{"compound": "HfSnSSe₃", "space_group": "Pm, #6", "method": "r2SCAN+D3(BJ)", "ΔHf [eV per atom]": -1.01}
{"compound": "LaCoBN", "space_group": "P4/nmm, #129", "method": "GGA-PBEsol", "ΔHf [eV per atom]": -1.01}
{"compound": "Ti₃Si₂ (titanium silicide)", "space_group": "P4/mbm, #127", "method": "rSCAN", "remark": "doubtful: it includes the strain energy of another functional's geometry", "ΔHf [eV per atom]": -0.81}
{"compound": "SrSn2Te3", "space_group": "C2/m", "method": "PET-OMAD-S (machine-learned potential)", "ΔHf [eV per atom]": -0.74}